Computed values

With r2SCAN, we obtain for MgPdAg [Cm] a plasma frequency of 6.46 eV, a rms Fermi velocity of 10.7 ×10⁵ m/s, a resistivity times mean free path of 13.1 ×10⁻¹⁶ Ω m², a lowest plasma frequency of 4.99 eV, a highest plasma frequency of 7.83 eV and a resistivity times mean free path along best axis of 9.41 ×10⁻¹⁶ Ω m².
Calculations on BaSiSe3 [P21/c] with r²SCAN + spin-orbit coupling yield a valence spin splitting of 0.00 meV, a valence spin splitting coefficient α of 0.00 eV Å, a conduction spin splitting of 0.00 meV and a conduction spin splitting coefficient α of 0.00 eV Å.